First-principles data

formula & space group & system & theory & shortest distance between the two Na atoms [Å] \\
\hline
NaGa5S9 & P1, #1 & dopants close together & DFT-r2SCAN & 3.275 \\
NaMg7C12 & C2/m, #12 & dopants close together & DFT-r2SCAN & 2.987 \\